Calculated properties

GaLaAsF [P4/nmm] | r²SCAN | V/N 20.7 Å^3/atom
BiSbAlS4Br [Cm] | rVV10 (remark: without LO-TO splitting) | maximum zone-center phonon frequency (no LO-TO splitting) 336 1/cm
Ni5Ti [Cmmm], -3% uniaxial strain along [001] | MACE-MPA-0 (machine-learned potential) | softest optical mode frequency at q = 0 (negative if unstable) 141.6 1/cm
MnS2 [Pa-3] | LDA | average DOS within approximately ±0.4 eV of the Fermi level 0.795 states/eV per atom | spin polarization P close to the Fermi level -95.57 % | maximum spin magnetic moment on a single atom 1.031 Bohr magnetons [observed: MnS2 (pyrite, Pa-3): ordered moment 5 μB (for Mn)]
HgCd4SeTe4 [I-4], -1.2% uniaxial strain along [110] | PET-MAD-S 1.6 (machine-learned potential) | softest optical mode frequency at q = 0 (negative if unstable) 31.31 1/cm
Cu6AlRh [P4/mmm] | HISS (remark: doubtful) | average DOS within approximately ±0.2 eV of the Fermi level 0.193 states/eV per atom
Zn5S3Te2 [R3m] | r²SCAN | electron effective mass m* 0.16 mₑ
delta-Ni2Al3 [P-3m1] | HISS | softest optical mode frequency at q = 0 (negative if unstable) 213.1 1/cm
LiNO3 [R-3c] | r²SCAN | E_form -1.03 eV/atom [observed: formation enthalpy -482 kJ/mol (298 K)]
LaY2Mg3 [P4/mmm] | rMS-RPBEl | average DOS within approximately ±0.2 eV of the Fermi level 1.227 states/eV per atom
HfMoTiC3 [P3m1] | optB88-vdW | average DOS within approximately ±0.4 eV of the Fermi level 0.373 states/eV per atom
Ga4N3P [P-43m] | r²SCAN | E_form -0.39 eV/atom
CaCu2P2 [P-3m1] | PBEsol | V/N 16.8 Å^3/atom
In3Ag4Au [P-6m2] | r²SCAN | calculated band gap 0.00 eV
SnMnCu2SSe3 [Cm] | AM05 | average DOS within approximately ±0.2 eV of the Fermi level 0.112 states/eV per atom | spin polarization P close to the Fermi level 18.11 % | maximum spin magnetic moment on a single atom 4.148 Bohr magnetons
Zr2HfO6 [P-31m] | PBEsol | static k value 36.6